Calculated properties

MS1 predicts that BaSrAg4Ge2Si2 [Amm2] (remark: doubtful: it includes the strain energy of another functional's geometry) has an enthalpy of mixing ΔH_mix from the I4mm end members SrAg2GeSi and BaAg2GeSi of 3.231 meV atom⁻¹.